DFT results

Measurements on unstrained GaSe (ε, P-6m2) find a highest zone-centre phonon of 308 cm⁻¹ (298 K, A1' mode, Raman). With PET-OMat-S+D3(BJ) (machine-learned potential), we obtain for δ-GaSe (space group P63mc) (-1% uniaxial strain along [1-100]) (remark: without LO-TO splitting) a highest phonon wavenumber at q = 0 (without LO–TO splitting) of 302 cm^-1.

With r2SCAN meta-GGA, we obtain for SrBaNI (space group P-3m1) (remark: without LO-TO splitting) a highest phonon wavenumber at q = 0 (without LO–TO splitting) of 405 cm^-1.

Calculations on GdCuO2 (space group P6_3/mmc, #194) ((0001) plane strained biaxially by -3%) with MACE-MPA-0 (machine-learned potential) (remark: without LO-TO splitting) yield a highest phonon wavenumber at q = 0 (without LO–TO splitting) of 701 cm^-1.

With PET-OMat-S+D3(BJ) (machine-learned potential), we obtain for BaAg2SnS2Se2 (space group C2, #5) (+2% biaxial strain parallel to (001), zero out-of-plane strain) (remark: without LO-TO splitting) a highest phonon wavenumber at q = 0 (without LO–TO splitting) of 321 cm^-1.

With DFT (PBEsol), we obtain for Ba2HfS4 (space group I4/mmm) (-1.5% biaxial strain in the (001) plane) (remark: without LO-TO splitting) a highest phonon wavenumber at q = 0 (without LO–TO splitting) of 406 cm^-1.

Calculations on ScHfTi2C4 (space group P2/m, #10) with SevenNet-l3i5 (machine-learned potential) (remark: without LO-TO splitting) yield a highest phonon wavenumber at q = 0 (without LO–TO splitting) of 703 cm^-1.

Calculations on MgIn2Se4 (space group P-42m, #111) with HSE06 hybrid DFT (remark: without LO-TO splitting) yield a highest phonon wavenumber at q = 0 (without LO–TO splitting) of 287 cm^-1.

With r2SCAN meta-GGA, we obtain for KSc2NbO6 (space group R3) (on the lattice of KLu2NbO6) (remark: without LO-TO splitting) a highest phonon wavenumber at q = 0 (without LO–TO splitting) of 676 cm^-1.

With PET-OMat-S (machine-learned potential), we obtain for MgCd4SeTe4 (space group Imm2) (remark: without LO-TO splitting) a highest phonon wavenumber at q = 0 (without LO–TO splitting) of 263 cm^-1.

With r2SCAN meta-GGA, we obtain for BiInS3 (space group P2_1/m, #11) (remark: without LO-TO splitting) a highest phonon wavenumber at q = 0 (without LO–TO splitting) of 304 cm^-1.

With DFT (PBEsol), we obtain for Cd2ScGe (space group P4/mmm, #123) (remark: without LO-TO splitting) a highest phonon wavenumber at q = 0 (without LO–TO splitting) of 217 cm^-1.

Calculations on RbK3Zn2As2H2 (space group Pm) (-3.6% uniaxial strain along [001], other dimensions held) with r2SCAN meta-GGA (remark: without LO-TO splitting) yield a highest phonon wavenumber at q = 0 (without LO–TO splitting) of 1319 cm^-1.

With DFT (PBEsol), we obtain for LaRh2Si2C (space group I4/mmm, #139) (remark: without LO-TO splitting) a highest phonon wavenumber at q = 0 (without LO–TO splitting) of 1053 cm^-1.

With PET-OMAD-S (machine-learned potential), we obtain for TaTiSi2As2 (space group P4mm, #99) (remark: without LO-TO splitting) a highest phonon wavenumber at q = 0 (without LO–TO splitting) of 415 cm^-1.

With MACE-MPA-0 (machine-learned potential), we obtain for Y2SnN2 (space group I4/mmm, #139) (remark: doubtful: it relaxed to a cell whose proportions differ from the given one's by over 8%; without LO-TO splitting) a highest phonon wavenumber at q = 0 (without LO–TO splitting) of 457 cm^-1.

With DFT (PBEsol), we obtain for PbCu2SiSe2Te2 (space group C2, #5) (remark: without LO-TO splitting) a highest phonon wavenumber at q = 0 (without LO–TO splitting) of 375 cm^-1.